Calculated properties

r2SCAN meta-GGA gives an In atom (bonded to 6 O; 3.11 Å from the defect) at interstitial H (charge -1; as a hydroxyl; nearest metals Ga at 2.4 Å, In at 2.7 Å, Ga at 2.8 Å, Ga at 3.0 Å and Ga at 3.0 Å) in non-crystalline In–Ga–Zn oxide with [In]:[Ga]:[Zn] = 3:2:1 (remark: not checked against measurements; a learned potential made the glass; metals trap two of the electrons, and in HSE06 such forms are almost never as stable as charge +1; without the cell's charged background, about 0.2 eV higher per unit of positive charge; with the core hole its sign may differ) an initial-state In 1s binding-energy shift (relative to its element's mean in the defect-free film) of -0.40 eV and an initial-state In 1s binding-energy shift (relative to the same atom without the defect) of 0.42 eV.